## Mg2Te3O8 in C2/c
DFT-r2SCAN results
energy above hull: 0.0 meV/atom
cohesive energy: 4.28 eV/atom
density: 4.89 g/cm³
formation energy with spin-orbit coupling: -1.729 eV/atom

## CdSnAsP in I2₁2₁2₁, substitutional nickel impurity at the tin site
DFT-HSE06 results
transition level above valence band (-1/-2): 0.65 eV
transition level below conduction band (-1/-2): 0.10 eV

## Mg₄In₂N(103) surface in I4₁/amd, terminated by Mg₂In over Mg₂InN
DFT-r2SCAN results
work function: 3.69 eV

## Na₂HfSi₂O₇ in P-1, hydrogen interstitial
r2SCAN with HSE06 band edges results
transition level above valence band (+1/-1): 4.33 eV
transition level below conduction band (+1/-1): 2.14 eV

## Cu2HgGeSe2S2 in C2, Al on Ge's site
r2SCAN with HSE06 band edges results
transition level above valence band (0/-1): 0.02 eV
transition level below conduction band (0/-1): 0.74 eV

## LaSi3N5 in P212121, (010) surface, ending in La over N, Si and N, from the bulk band edges
DFT-HSE06 results
electron affinity: -0.51 eV

## GeO2 in P42/mnm, Ta migration by the interstitial mechanism, rutile, charge +5
DFT-r2SCAN results
remark: r2SCAN's barrier changed by -0.85 eV from the smaller supercell to the larger, so it may not be converged in the cell's size; In r2SCAN a form with the displaced host atom further from the guest, or the host further rearranged, lies up to 0.8 eV below the lowest compact form
migration barrier (in all three dimensions): 2.08 eV

## Y₃ScO₆ in R-3, substitutional fluorine impurity at the oxygen site, at (0.03, 0.21, 0.4), Wyckoff 18f
r2SCAN with HSE06 band edges results
zero phonon line (hole capture at charge 0): 5.15 eV
relaxation energy (hole capture at charge 0): 1.20 eV
mean phonon energy (hole capture at charge 0): 54 meV
lower bound on the Huang Rhys factor (hole capture at charge 0): 22.2
classical barrier to nonradiative capture (hole capture at charge 0): 3.26 eV
emission peak if radiative (hole capture at charge 0): 3.95 eV

## orthorhombic MgGeN₂
DFT-r2SCAN results
energy above hull: 0.0 meV/atom
cohesive energy: 4.53 eV/atom
density: 4.42 g/cm³
lab value: density 4.41 g/cm³ (X-ray density, X-ray powder diffraction)

## Sr2Cu2CoO2S2 in I4/mmm, (001) surface, ending in half a plane of Cu over S
DFT-r2SCAN results
surface energy: 0.85 J/m2

## W₃Al(110) surface in Pm-3n, terminated by Al over W and, on the other side, terminated by W over W and W
DFT-r2SCAN results
mean surface energy: 3.22 J/m²
mean tensile surface stress averaged over directions: 3.8 N/m

## monoclinic HfO₂, pair made of a substitutional tantalum impurity at the hafnium site and a substitutional lanthanum impurity at the hafnium site
DFT-r2SCAN results
lowest energy found relative to the nearest pair (charge 0, 4.54 Å apart): 0.21 eV

## Na₈GeAs₄ in Fd-3m, substitutional aluminum impurity at the germanium site, under the most favorable growth conditions for the defect
r2SCAN with HSE06 band edges results
remark: further charges may be stable
formation energy with Fermi level in mid gap: 0.15 eV

## Ag₂HgGeTe₂S₂ in C2, silver vacancy
r2SCAN+rVV10 with HSE06 band edges results
transition level above valence band (0/-1): 0.04 eV
transition level below conduction band (0/-1): 0.82 eV

## Pr9Ga4 in I4/m, (001) surface, ending in Pr9Ga4 over Pr9Ga4
DFT-r2SCAN results
surface energy: 0.92 J/m2

## LaNiSb in P63/mmc, (10-10) surface, ending in half a plane of La over NiSb
DFT-r2SCAN results
tensile surface stress averaged over directions: 0.2 N/m